AFQMC gives lithium orthophosphate (I-42m) a cohesive energy of 5.042 eV/atom.
AFQMC gives CuBSSe (Cc) a cohesive energy of 4.183 eV/atom.
AFQMC predicts that calcium fluoride bromide (F-43m) has a cohesive energy of 4.242 eV/atom.
AFQMC predicts that SrH2CdO2Cl2 (P3m1) has a cohesive energy of 3.729 eV/atom.
AFQMC gives SrMg2H6 (P4/mmm) a cohesive energy of 2.513 eV/atom.
AFQMC gives AlInB2N4 (I-42m) a cohesive energy of 5.253 eV/atom.
AFQMC gives Ag2SrTe2 (P-3m1) a cohesive energy of 3.233 eV/atom.
AFQMC predicts that GeGaSbSe (P3m1) has a cohesive energy of 3.385 eV/atom.
AFQMC gives NaSbTe2 (C2/m) a cohesive energy of 2.714 eV/atom.
AFQMC predicts that AlB2As3 (P3m1) has a cohesive energy of 4.160 eV/atom.
AFQMC gives elemental selenium (C222_1) a cohesive energy of 2.556 eV/atom. In the lab, Se (P3121) shows a cohesive energy of 237 kJ/mol (0 K).
AFQMC gives ZnCdMgO3 (Cm) a cohesive energy of 3.980 eV/atom.
AFQMC predicts that MoLi3O3F3 (R3) has a cohesive energy of 4.874 eV/atom.
AFQMC predicts that BaNaAs (F-43m) has a cohesive energy of 2.935 eV/atom.
AFQMC gives CaCsH2F (P4/mmm) a cohesive energy of 3.226 eV/atom.
AFQMC predicts that AlSiO3 (P-31m) has a cohesive energy of 6.313 eV/atom.
AFQMC predicts that zinc monoxide has a cohesive energy of 3.817 eV/atom. When ZnO (P63mc) is measured, the cohesive energy is 3.78 eV per atom (heats of formation).
AFQMC gives lithium aluminum ditelluride (P3m1) a cohesive energy of 3.235 eV/atom.
AFQMC predicts that AlZnBS4 (I-4) has a cohesive energy of 4.231 eV/atom.
AFQMC gives Te2AsPI2 (Pm) a cohesive energy of 2.365 eV/atom.
AFQMC gives Al2GaBN4 (Pm) a cohesive energy of 5.540 eV/atom.
AFQMC predicts that CsHBrI (Pm) has a cohesive energy of 2.485 eV/atom.
AFQMC predicts that AlSeF (C2/m) has a cohesive energy of 4.464 eV/atom.
AFQMC predicts that Na3HF2 (Immm) has a cohesive energy of 3.315 eV/atom.